Computed values

tetragonal LaMo₂O₈Y (space group I-4, #82) by r2SCAN+U → mean Bader effective charge QB of La 2.24 e, mean Bader effective charge QB of Y 2.32 e, mean Bader effective charge QB of Mo 2.55 e, mean Bader effective charge QB of O -1.21 e
tetragonal Ga₃InPt₄Y₂ (space group P-4m2, #115) by r²SCAN → mean Bader effective charge QB of Y 1.86 e, mean Bader effective charge QB of Pt -1.33 e, mean Bader effective charge QB of In 0.49 e, mean Bader effective charge QB of Ga 0.37 e
Ca2Cu4GaSn3 (space group P-4m2) by r²SCAN → mean Bader effective charge QB of Ca 1.41 e, mean Bader effective charge QB of Cu -0.45 e, mean Bader effective charge QB of Ga -0.11 e, mean Bader effective charge QB of Sn -0.31 e
dolomite-type BaTi(BO3)2 (space group R-3) by r²SCAN → mean Bader effective charge QB of Ba 1.69 e, mean Bader effective charge QB of Ti 2.44 e, mean Bader effective charge QB of B 2.41 e, mean Bader effective charge QB of O -1.49 e
monoclinic CrInSe₃ (space group P2₁/m, #11) by r2SCAN+rVV10 → mean Bader effective charge QB of In 1.17 e, mean Bader effective charge QB of Cr 1.26 e, mean Bader effective charge QB of Se -0.81 e
KHg2-type Al₂Sr by r²SCAN → mean Bader effective charge QB of Sr 1.26 e, mean Bader effective charge QB of Al -0.63 e
monoclinic Cu₂Mg₃Y₂ (space group C2/m, #12) by r²SCAN → mean Bader effective charge QB of Y 1.46 e, mean Bader effective charge QB of Mg 0.62 e, mean Bader effective charge QB of Cu -2.39 e
orthorhombic Au₅Ca₆Pt (space group Cmmm, #65) by r²SCAN → mean Bader effective charge QB of Ca 1.38 e, mean Bader effective charge QB of Pt -1.66 e, mean Bader effective charge QB of Au -1.33 e
orthorhombic ordered Cs₀.₂₅Rb₀.₇₅I (space group Cmmm, #65) by r2SCAN+rVV10 → mean Bader effective charge QB of Cs 0.80 e, mean Bader effective charge QB of Rb 0.83 e, mean Bader effective charge QB of I -0.82 e
hexagonal In₃Mg₂Ni₃ (space group P6₃/mcm, #193) by r²SCAN → mean Bader effective charge QB of Mg 1.55 e, mean Bader effective charge QB of Ni -1.11 e, mean Bader effective charge QB of In 0.08 e
orthorhombic C₅H₅NOS (space group Pna2₁, #33) by r2SCAN+rVV10 → mean Bader effective charge QB of C 0.34 e, mean Bader effective charge QB of H 0.09 e, mean Bader effective charge QB of O -1.19 e, mean Bader effective charge QB of N -1.27 e, mean Bader effective charge QB of S 0.31 e
orthorhombic Al₅BaRh₂ (space group Immm, #71) by r²SCAN → mean Bader effective charge QB of Ba 1.19 e, mean Bader effective charge QB of Rh -3.94 e, mean Bader effective charge QB of Al 1.34 e
monoclinic AgBa₈IrPt₂ (space group P2/m, #10) by r²SCAN → mean Bader effective charge QB of Ba 0.92 e, mean Bader effective charge QB of Ir -2.15 e, mean Bader effective charge QB of Pt -1.87 e, mean Bader effective charge QB of Ag -1.48 e
cubic AuMg₂Sc (space group F-43m, #216) by r²SCAN → mean Bader effective charge QB of Sc 1.38 e, mean Bader effective charge QB of Mg 1.27 e, mean Bader effective charge QB of Au -3.93 e
monoclinic I₆SnTe (space group C2/m, #12) by r2SCAN+rVV10 → mean Bader effective charge QB of Sn 1.08 e, mean Bader effective charge QB of Te 0.64 e, mean Bader effective charge QB of I -0.29 e
BaZrSe2S (space group P4/mmm) by r2SCAN+rVV10 → mean Bader effective charge QB of Ba 1.56 e, mean Bader effective charge QB of Zr 2.12 e, mean Bader effective charge QB of Se -1.22 e, mean Bader effective charge QB of S -1.24 e
cubic GaMnNb₆ (space group Pm-3, #200) by r²SCAN → mean Bader effective charge QB of Nb 0.26 e, mean Bader effective charge QB of Mn -0.58 e, mean Bader effective charge QB of Ga -0.98 e
monoclinic Co₃Fe₂Ni₂ (space group C2/m, #12) by r²SCAN → mean Bader effective charge QB of Fe 0.33 e, mean Bader effective charge QB of Co -0.04 e, mean Bader effective charge QB of Ni -0.27 e
triclinic F₆SrW (space group P-1, #2) by r2SCAN+U → mean Bader effective charge QB of Sr 1.77 e, mean Bader effective charge QB of W 2.75 e, mean Bader effective charge QB of F -0.75 e
hexagonal (NH₄)₂SiF₆ (ammonium hexafluorosilicate) (space group P6₃mc, #186) by r2SCAN+rVV10 → mean Bader effective charge QB of N -1.13 e, mean Bader effective charge QB of H 0.51 e, mean Bader effective charge QB of Si 3.41 e, mean Bader effective charge QB of F -0.87 e
tetragonal Au₄Pd₂Sr (space group I4/mmm, #139) by r²SCAN → mean Bader effective charge QB of Sr 1.46 e, mean Bader effective charge QB of Pd -0.03 e, mean Bader effective charge QB of Au -0.35 e
tetragonal Al₄BaGa₃ (space group P4/mmm, #123) by r²SCAN → mean Bader effective charge QB of Ba 1.17 e, mean Bader effective charge QB of Ga -1.49 e, mean Bader effective charge QB of Al 0.82 e
PbInS2Cl (space group P21/m) by r2SCAN+rVV10 → mean Bader effective charge QB of Pb 1.09 e, mean Bader effective charge QB of In 1.45 e, mean Bader effective charge QB of S -0.94 e, mean Bader effective charge QB of Cl -0.66 e
triclinic F₁₁H₂KTi₂ (space group P-1, #2) by r²SCAN → mean Bader effective charge QB of K 0.93 e, mean Bader effective charge QB of Ti 2.54 e, mean Bader effective charge QB of H 0.75 e, mean Bader effective charge QB of F -0.68 e
C9H13NO2S (space group P21) by r2SCAN+rVV10 → mean Bader effective charge QB of C -0.01 e, mean Bader effective charge QB of H 0.09 e, mean Bader effective charge QB of O -1.40 e, mean Bader effective charge QB of N -1.44 e, mean Bader effective charge QB of S 3.16 e
tetragonal Si₂Th₃ (space group P4/mbm, #127) by r²SCAN → mean Bader effective charge QB of Th 1.00 e, mean Bader effective charge QB of Si -1.50 e
tetragonal CuInPt (space group P4/nmm, #129) by r²SCAN → mean Bader effective charge QB of Pt -1.04 e, mean Bader effective charge QB of Cu 0.20 e, mean Bader effective charge QB of In 0.85 e
orthorhombic BiGaMnO₅ (space group Pbam, #55) by r2SCAN+U → mean Bader effective charge QB of Bi 2.04 e, mean Bader effective charge QB of Mn 2.01 e, mean Bader effective charge QB of Ga 1.98 e, mean Bader effective charge QB of O -1.21 e
orthorhombic Fe₃Pt₄Zn (space group Pmmm, #47) by r²SCAN → mean Bader effective charge QB of Fe 0.85 e, mean Bader effective charge QB of Pt -0.79 e, mean Bader effective charge QB of Zn 0.61 e
monoclinic Ni₄Sc₇Y₃ (space group C2/m, #12) by r²SCAN → mean Bader effective charge QB of Y 1.36 e, mean Bader effective charge QB of Sc 0.86 e, mean Bader effective charge QB of Ni -2.53 e
tetragonal Cl₅F₄Pu₄ (space group I4/m, #87) by r2SCAN+U → mean Bader effective charge QB of Pu 1.79 e, mean Bader effective charge QB of Cl -0.78 e, mean Bader effective charge QB of F -0.82 e
trigonal IrO₆PdTe (space group P-31c, #163) by r²SCAN → mean Bader effective charge QB of Pd 1.23 e, mean Bader effective charge QB of Ir 1.80 e, mean Bader effective charge QB of Te 3.24 e, mean Bader effective charge QB of O -1.04 e